Simulation summary

DFT (r2SCAN) run on NbCo3In2 (P4/mmm, No. 123) finished: theoretical band gap = 0.00 eV